{"formula": "ScHfNi4Ga2", "sg": "P-6m2", "xc": "r2SCAN meta-GGA", "total DOS at the Fermi energy calculated with SOC [per eV per atom]": 0.65}
{"formula": "FeNi6Zn5", "sg": "Cmmm", "xc": "r2SCAN meta-GGA", "net magnetic moment μ [μ_B/atom]": 0.00}
{"formula": "NiBr3", "sg": "R-3", "xc": "r2SCAN+U+rVV10", "E_f [eV atom⁻¹]": -0.34}
{"formula": "K4H3Br", "sg": "P-3m1", "xc": "HSE06 hybrid DFT", "calculated smallest direct gap [eV]": 4.44, "calculated band gap including spin-orbit coupling [eV]": 4.27}
{"formula": "K2Hg3Si2S8", "sg": "C2", "xc": "r2SCAN+rVV10 shifted to the HSE06 gap", "zero-frequency electronic refractive index": 2.26, "electronic contribution to the dielectric constant": 5.12, "index of refraction at 589 nm": 2.38, "zero-frequency electronic birefringence Δn(0)": 0.263, "refractive-index anisotropy at 589 nm": 0.297, "photon energy at which the direct absorption coefficient reaches 1 μm⁻¹ [eV]": 3.34}
{"formula": "Fr3(HSeO4)(SeO4)", "sg": "Cm", "xc": "r2SCAN meta-GGA", "E_f [eV atom⁻¹]": -1.35}
{"formula": "CsVSbI6", "sg": "P312", "xc": "r2SCAN + SOC", "orbital moment μL of V for spins parallel to the c axis [μB]": 0.013, "orbital moment μL of I for spins parallel to the c axis [μB]": 0.002, "μ_orb of V (spins ∥ [120]) [μB]": 0.013, "μ_orb of I (spins ∥ [120]) [μB]": 0.002}
{"formula": "MgNi3Zn4", "sg": "P4/mmm", "xc": "r2SCAN meta-GGA", "ε″ (interband, 3 eV)": 14, "ε″ (interband, 5 eV)": 7.1}
{"formula": "SrInGa", "sg": "C2/m", "xc": "r2SCAN meta-GGA", "N_4d(EF) of Sr in states/(eV·Sr atom)": 0.23, "N_5s(EF) of In in states/(eV·In atom)": 0.049, "N_5p(EF) of In in states/(eV·In atom)": 0.17, "N_4s(EF) of Ga in states/(eV·Ga atom)": 0.049, "N_4p(EF) of Ga in states/(eV·Ga atom)": 0.18}
{"formula": "Rb2Ba3Br8", "sg": "C2/m", "xc": "HSE06 hybrid DFT", "calculated smallest direct gap [eV]": 5.70, "calculated band gap including spin-orbit coupling [eV]": 5.59}
{"formula": "Sc2Mn4Al3C3", "sg": "C2/c", "xc": "r2SCAN meta-GGA", "volume dependence of the magnetic moment, ∂ln m/∂ln V": 2.51, "hydrostatic bulk modulus [GPa]": 112}
{"formula": "La10Ge4N3", "sg": "I4/mmm", "xc": "r2SCAN meta-GGA", "unscreened plasma frequency [eV]": 3.00, "rms Fermi velocity ⟨v_F²⟩^(1/2) [×10⁵ m/s]": 3.89, "ρλ [×10⁻¹⁶ Ω m²]": 22.2, "minimum plasma energy ħω_p [eV]": 1.97, "maximum Drude plasma frequency [eV]": 3.40, "ρλ product along the best axis [×10⁻¹⁶ Ω m²]": 17.9}